First-principles data

We ran r2SCAN on SnGaBa2 (space group Amm2) and found that its volume per atom is 38 Å³/atom.